DFT results

| compound | symmetry | system | method | remark | result |
|---|---|---|---|---|---|
| K2Mo3As3 | P-6m2 | - | r²SCAN+D3(BJ) | - | electronic density of states near the Fermi level (within about 0.4 eV) 0.492 states/eV per atom |
| CoNiPt2 | P-1, #2 | - | HISS | - | electronic density of states near the Fermi level (within about 0.4 eV) 0.293 states/eV per atom; spin polarization near the Fermi level -24.56 %; maximum site-projected spin moment 2.410 μB |
| Co2P2Ta | P-3m1, #164 | P-site Te (TeP), 1-in-12 replacement | DFT-PBEsol | - | electronic density of states near the Fermi level (within about 0.4 eV) 0.616 states/eV per atom |
| Ag9Mg2Sr | R-3m, #166 | neutral Mg monovacancy (VMg), supercell of 48 atoms | DFT-r2SCAN | - | electronic density of states near the Fermi level (within about 0.4 eV) 0.320 states/eV per atom |
| Nb2AlC MAX phase | P63/mmc | Fe substituting for Nb, 1 in 16 | r²SCAN+rVV10 | - | electronic density of states near the Fermi level (within about 0.4 eV) 0.358 states/eV per atom; spin polarization near the Fermi level -3.31 %; total spin magnetic moment of the cell 3.304 μB; maximum site-projected spin moment 2.897 μB |
| CaPdY2 | P4/mmm, #123 | neutral Pd monovacancy (VPd), supercell of 32 atoms | DFT-HSE06 | - | electronic density of states near the Fermi level (within about 0.4 eV) 0.773 states/eV per atom |
| WTiMo2S8 | Pmm2 | Re substituting for Mo (site 2 of 2), 1 in 4 | HSE06+D3(BJ) | - | electronic density of states near the Fermi level (within about 0.4 eV) 0.134 states/eV per atom |
| Al3Cu4Zn | Pmma, #51 | - | r²SCAN+SOC | - | electronic density of states near the Fermi level (within about 0.4 eV) 0.189 states/eV per atom |
| Al3Ge2La3Rh | P31m, #157 | neutral Al-on-La antisite defect (AlLa), supercell of 27 atoms | DFT-r2SCAN | - | electronic density of states near the Fermi level (within about 0.4 eV) 0.404 states/eV per atom |
| Mo2Ga2C | P63/mmc | V substituting for Mo, 25% V | DFT-PBEsol | - | electronic density of states near the Fermi level (within about 0.4 eV) 0.464 states/eV per atom |
| CmO | Fm-3m, #225 | - | WC | not the ground state; doubtful | electronic density of states near the Fermi level (within about 0.4 eV) 0.547 states/eV per atom; spin polarization near the Fermi level -54.01 % |
| CSiV2 | P6_3/mmc, #194 | neutral C-on-Si antisite defect (C_Si), supercell of 32 atoms | TM | - | electronic density of states near the Fermi level (within about 0.4 eV) 0.581 states/eV per atom |
| 1T-S2V | P-3m1, #164 | vanadium-site Ga (Ga_V), 1-in-9 replacement | BEEF-vdW | - | electronic density of states near the Fermi level (within about 0.4 eV) 0.619 states/eV per atom; spin polarization near the Fermi level 27.43 %; total spin magnetic moment of the cell 5.468 μB; maximum site-projected spin moment 0.794 μB |
| Ge2MoSi6W3 | C2/m, #12 | - | r²SCAN+D3(BJ)-ATM | - | electronic density of states near the Fermi level (within about 0.4 eV) 0.117 states/eV per atom |
| GeIrTi | P-62c, #190 | Ge-site Pb (PbGe), 1-in-12 replacement | DFT-r2SCAN | doubtful: the average over energy may be far from the value at the Fermi level itself, and can even change the other way | electronic density of states near the Fermi level (within about 0.4 eV) 0.354 states/eV per atom |
| AlGe4Pb2SnTi8 | C2/m, #12 | - | DFT-HSE06 | - | electronic density of states near the Fermi level (within about 0.4 eV) 0.458 states/eV per atom |
| Al4ScTi2 | I4/mmm, #139 | neutral interstitial Sc (Sc_i), supercell of 28 atoms | DFT-PBEsol | - | electronic density of states near the Fermi level (within about 0.4 eV) 0.809 states/eV per atom |
| Ag3Co5Ni4 | Cm, #8 | - | DFT-r2SCAN | doubtful: it relaxed to a cell whose proportions differ from the given one's by over 8% | electronic density of states near the Fermi level (within about 0.4 eV) 0.883 states/eV per atom; spin polarization near the Fermi level -67.59 %; maximum site-projected spin moment 2.099 μB |
| Ni2Ge | P63/mmc | - | WC | - | electronic density of states near the Fermi level (within about 0.4 eV) 0.570 states/eV per atom |
| Ba3Zn4Ga2 | C2/m | - | DFT-PBEsol | - | electronic density of states near the Fermi level (within about 0.4 eV) 0.892 states/eV per atom |
| Y7Au2Te2 | Imm2 | neutral Te vacancy (8-fold site), 33-atom cell | DFT-PBEsol | - | electronic density of states near the Fermi level (within about 0.4 eV) 1.024 states/eV per atom |
| AlB2-type HfB2 | P6/mmm | Br substituting for B, 1 in 16 | r²SCAN+SOC | doubtful: the cell, or its vacuum, may be too small for this result | electronic density of states near the Fermi level (within about 0.4 eV) 0.181 states/eV per atom |
| AlIrSc2 | Fm-3m, #225 | neutral Al monovacancy (VAl), supercell of 32 atoms | HSE03 | - | electronic density of states near the Fermi level (within about 0.4 eV) 0.362 states/eV per atom |
| Al4Co3Ir | Pmmm, #47 | - | DFT-HSE06 | - | electronic density of states near the Fermi level (within about 0.4 eV) 0.230 states/eV per atom; modulus of rigidity (Hill average) 148.0 GPa; isotropic Young's modulus in the Voigt–Reuss–Hill (VRH) scheme 361.2 GPa; Poisson's ratio (Hill) 0.221; speed of sound (longitudinal, polycrystalline) 7.001 km/s; isotropic aggregate VS 4.191 km/s |
| MoW3S6 | Pm | - | DFT-r2SCAN | - | electronic density of states near the Fermi level (within about 0.4 eV) 0.327 states/eV per atom; energy of mixing ΔE_mix (reference states: Mo2S3 and W2S3, both in space group P21/m) -11.17 meV per atom |
| L12 Pt3Ti | Pm-3m, #221 | - | HISS | - | electronic density of states near the Fermi level (within about 0.4 eV) 0.295 states/eV per atom |
| Ta6WMo | I4/mmm | neutral W-on-Mo antisite, 32-atom cell | r²SCAN+SOC | - | electronic density of states near the Fermi level (within about 0.4 eV) 1.059 states/eV per atom |
| AlCuV | I4mm, #107 | neutral vanadium-on-Al antisite defect, supercell of 27 atoms | DFT-HSE06 | - | electronic density of states near the Fermi level (within about 0.4 eV) 0.425 states/eV per atom |
| NiRh3 | I4/mmm, #139 | - | HISS | - | electronic density of states near the Fermi level (within about 0.4 eV) 0.593 states/eV per atom; spin polarization near the Fermi level -16.13 %; maximum site-projected spin moment 1.150 μB |
| Sc5SiTe4 | I4/m, #87 | Si-site Ni (NiSi), 1-in-4 replacement | DFT-HSE06 | - | electronic density of states near the Fermi level (within about 0.4 eV) 0.356 states/eV per atom |
| Ti3Se4 | P63/m | - | DFT (LDA) | doubtful: the average over energy may be far from the value at the Fermi level itself, and can even change the other way | electronic density of states near the Fermi level (within about 0.4 eV) 0.628 states/eV per atom |
| Ti3GaC | Cmmm | neutral Ti vacancy (site 3 of 3), 30-atom cell | r²SCAN+D3(BJ) | - | electronic density of states near the Fermi level (within about 0.4 eV) 0.639 states/eV per atom |